Computed values

Formula & Symmetry & Case & Theory & Result \\
\hline
Hf3ZrO8 & C2/m & - & DFT-LDA & harmonic mean of the directional hole effective masses 1.921 m₀ \\
ordered SbTe$_{0.5}$Se$_{0.5}$ & P3m1 & - & PBE+D3(BJ) & bulk modulus 44 GPa \\
rock-salt tin monotelluride & Fm-3m & under biaxial strain of -1.5% in the (001) plane & SevenNet-0 (machine-learned potential) & strain energy per atom 5.871 meV per atom; average of the two in-plane principal stresses (tension taken as positive) -1.880 GPa \\
L12 TiZn$_{3}$ & - & under uniaxial strain of -1% in the [110] direction & DFT-LDA & theoretical band gap E$_{g}$ 0.00 eV \\
CsTlCl3 & Fm-3m & - & DFT-LDA & volume per atom 31.8 Å^3/atom \\
ordered Ge$_{0.5}$Si$_{0.5}$O$_{2}$ & I-4 & under biaxial strain of +1.5% in the (110) plane & PET-OMat-S (machine-learned potential) & strain energy per atom 1.788 meV per atom; average of the two in-plane principal stresses (tension taken as positive) 1.150 GPa \\
ordered GeS$_{0.5}$Se$_{0.5}$ & - & 2D sheet & DFT (PBEsol) & theoretical E$_{g}$ (direct) 1.086 eV \\
TiVO4 & I-4m2 & +3.6% biaxial strain in the (001) plane & DFT (PBE) & lattice constant a 3.907 angstrom; lattice parameter c 9.132 angstrom; crystallographic density D$_{x}$ 3.878 g cm⁻³; average nearest-neighbour interatomic distance 1.949 angstrom; shortest O nearest-neighbour distance 1.920 angstrom; first-shell O bond distance (max.) 1.987 angstrom \\